{"formula": "(21-31)-oriented hexagonal CaLa₃AlS₇ surface", "sg": "No. 173", "xc": "r2SCAN meta-GGA", "surface formation energy [J m⁻²]": 0.69}
{"formula": "rhombohedral Ag₂ZrTeO₆", "sg": "No. 146", "case": "neutral oxygen vacancy (V_O)", "xc": "HSE06 hybrid DFT", "change in total cell magnetization due to one vacancy [μ_B]": 0.00}
{"formula": "Dy2AlS", "sg": "Cmcm", "xc": "r2SCAN meta-GGA", "bulk modulus B [GPa]": 80}
{"formula": "GaAsSe3", "sg": "Cmc21", "xc": "rev-vdW-DF2", "volume [A^3/atom]": 24.8}
{"formula": "monoclinic Cu₃AsSe₂S₂", "sg": "No. 5", "case": "neutral copper vacancy (V_Cu), in the copper-rich limit", "xc": "r2SCAN meta-GGA", "ΔEf [eV]": 0.49}
{"formula": "monoclinic AlTaO₄ (aluminum tantalate)", "sg": "No. 12", "xc": "HSE06 hybrid DFT", "formation energy [eV atom⁻¹]": -3.06}
{"formula": "NiZr2S4", "sg": "C2/m", "case": "(40-1) surface", "xc": "r2SCAN meta-GGA", "surface formation energy [J m⁻²]": 0.47}
{"formula": "(11-20)-oriented hexagonal MnCu₄In surface", "sg": "No. 186", "xc": "r2SCAN meta-GGA", "surface formation energy [J m⁻²]": 1.49}
{"formula": "La3Ni", "sg": "Pnma", "xc": "r2SCAN+rVV10", "volume [A^3/atom]": 29.4}
{"formula": "(111)-oriented half-Heusler ZrIrSb surface", "xc": "r2SCAN meta-GGA", "remark": "may be polar", "surface formation energy [J m⁻²]": 1.79}
{"formula": "orthorhombic ordered GeTe₀.₂₅Se₀.₇₅", "sg": "No. 31", "xc": "r2SCAN+rVV10", "formation energy [eV atom⁻¹]": -0.12}
{"formula": "Cr2AlC MAX phase", "sg": "P63/mmc", "case": "no spin", "xc": "r2SCAN meta-GGA", "calculated Eg [eV]": 0.00, "experimental value": "Cr2AlC (MAX phase, P63/mmc): band gap = 0 eV (a metal, no gap)"}